Simulation summary

With r2SCAN+rVV10, we obtain for 2H-WTe2 (space group P63/mmc) (-0.8% uniaxial strain along [0001]) an energy relative to the unstrained structure of 0.229 meV per atom and a uniaxial stress σ (positive in tension) of -0.361 GPa.